DFT results

When In5 Ni1 Rh4 (P4/mmm, tetragonal) is calculated with r²SCAN+rVV10, the E_f is -0.45 eV/atom.

We ran BEEF-vdW on Au3 Cu1 Pd2 Sn6(101̄0) (P3̄m1, trigonal) (10.9 Å thick film) and found that its near-Fermi-level density of states (DOS, window half-width ≈ 0.2 eV) is 0.495 states/eV per atom.